Computed values

polar orthorhombic (Pca21) Hf0.5Zr0.5O2 with Ca on 6.25% of the cation sites and compensating vacancies on 3.12% of the O sites (clamped to the polar phase's (001) plane at -2% biaxial strain, in its own lowest orientation, one quasi-random Hf15Zr15Ca2O62 cell) was studied in DFT (LDA) (remark: not checked against measurements), where its shortest edge of the pseudocubic cell equals 4.902 Å, its middle edge of the pseudocubic cell equals 5.097 Å and its longest edge of the pseudocubic cell equals 5.232 Å.
Within DFT (LDA), tetragonal (P42/nmc) ZrO2 with Sr on 3.12% of the cation sites, compensating vacancies on 1.56% of the O sites and uncompensated vacancies on 3.12% of the O sites (stress-free, one quasi-random Zr31SrO61 cell) (remark: not checked against measurements) is found to have a shortest edge of the pseudocubic cell of 5.045 Å, a middle edge of the pseudocubic cell of 5.049 Å and a longest edge of the pseudocubic cell of 5.103 Å.
Within DFT-PBEsol, La- and Nb-codoped o-ZrO₂ (Pca2₁), La at 6.25% and Nb at 6.25% of the cation sublattice (film constrained in plane to the (001) net of the polar phase, biaxially strained by -2%, own lowest-energy orientation, alloy modeled by one Zr₂₈La₂Nb₂O₆₄ SQS) (remark: not checked against measurements) is found to have a shortest edge of the pseudocubic cell of 4.985 Å, a middle edge of the pseudocubic cell of 5.172 Å and a longest edge of the pseudocubic cell of 5.299 Å.
Within DFT (LDA), HfO₂ in the monoclinic P21/c phase, anion-codoped with N (1.56% of anion sites) and H (1.56% of anion sites) (σ = 0, Hf₃₂O₆₂NH supercell) (remark: not checked against measurements) is found to have a shortest edge of the pseudocubic cell of 5.054 Å, a middle edge of the pseudocubic cell of 5.135 Å and a longest edge of the pseudocubic cell of 5.222 Å.
Within DFT (LDA), polar orthorhombic (Pca21) ZrO2 with Ce on 6.25% of the cation sites (clamped to the polar phase's (001) plane at +3% biaxial strain, in its own lowest orientation, one quasi-random Zr30Ce2O64 cell) (remark: not checked against measurements) is found to have a shortest edge of the pseudocubic cell of 4.935 Å, a middle edge of the pseudocubic cell of 5.195 Å and a longest edge of the pseudocubic cell of 5.386 Å.
Within DFT-PBEsol, non-polar orthorhombic (Pbcn) Hf0.5Zr0.5O2 with La on 3.12% of the cation sites and F on 1.56% of the anion sites (stress-free, one quasi-random Zr16Hf15LaO63F cell) (remark: not checked against measurements) is found to have a shortest edge of the pseudocubic cell of 4.977 Å, a middle edge of the pseudocubic cell of 5.208 Å and a longest edge of the pseudocubic cell of 5.693 Å.
tetragonal (P42/nmc) HfO₂ co-doped with 6.25 at.% Sc and 6.25 at.% V (cation basis) (zero stress, one Hf₂₈Sc₂V₂O₆₄ special quasirandom structure (SQS)) was studied in DFT (LDA) (remark: not checked against measurements; the tetragonal cell is distorted, and is tetragonal only on average), where its shortest edge of the pseudocubic cell equals 5.000 Å, its middle edge of the pseudocubic cell equals 5.014 Å and its longest edge of the pseudocubic cell equals 5.107 Å.
antipolar o-ZrO₂ (Pbca) with 12.5% Y cation substitution compensated by 3.12% vacancies on the O sublattice (film constrained in plane to the (111) net of the polar phase, biaxially strained by +2%, own lowest-energy orientation, alloy modeled by one Zr₂₈Y₄O₆₂ SQS) was studied in DFT-PBEsol (remark: not checked against measurements), where its shortest edge of the pseudocubic cell equals 5.118 Å, its middle edge of the pseudocubic cell equals 5.173 Å and its longest edge of the pseudocubic cell equals 5.278 Å.
Within r2SCAN+rVV10, gallium-doped Hf₀.₅Zr₀.₅O₂ in the polar Pca2_1 phase, Ga on 12.5% of cation sites with compensating V_O on 3.12% of O sites (film constrained in plane to the (111) net of the polar phase, biaxially strained by +2%, own lowest-energy orientation, alloy modeled by one Hf₁₄Zr₁₄Ga₄O₆₂ SQS) (remark: not checked against measurements; the best-oriented polar phase is strongly distorted) is found to have a shortest edge of the pseudocubic cell of 5.045 Å, a middle edge of the pseudocubic cell of 5.110 Å and a longest edge of the pseudocubic cell of 5.279 Å.
polar orthorhombic (Pca21) Hf0.5Zr0.5O2 with Y on 12.5% of the cation sites and compensating vacancies on 3.12% of the O sites (clamped to the polar phase's (111) plane at 0% biaxial strain, in its own lowest orientation, one quasi-random Hf14Zr14Y4O62 cell) was studied in DFT-PBEsol (remark: not checked against measurements), where its shortest edge of the pseudocubic cell equals 5.080 Å, its middle edge of the pseudocubic cell equals 5.126 Å and its longest edge of the pseudocubic cell equals 5.238 Å.
Within DFT-r2SCAN, t-HfO₂:Ho (P42/nmc) with 12.5% Ho on the cation sublattice and 3.12% charge-compensating V_O on the O sublattice (zero stress, one Hf₂₈Ho₄O₆₂ special quasirandom structure (SQS)) (remark: not checked against measurements; the tetragonal cell is distorted, and is tetragonal only on average) is found to have a shortest edge of the pseudocubic cell of 5.116 Å, a middle edge of the pseudocubic cell of 5.119 Å and a longest edge of the pseudocubic cell of 5.142 Å.
strontium-doped Hf₀.₅Zr₀.₅O₂ in the polar Pca2_1 phase, Sr on 6.25% of cation sites with compensating V_O on 3.12% of O sites (film constrained in plane to the (001) net of the polar phase, biaxially strained by 0%, own lowest-energy orientation, alloy modeled by one Hf₁₅Zr₁₅Sr₂O₆₂ SQS) was studied in DFT-PBEsol (remark: not checked against measurements), where its shortest edge of the pseudocubic cell equals 5.040 Å, its middle edge of the pseudocubic cell equals 5.107 Å and its longest edge of the pseudocubic cell equals 5.266 Å.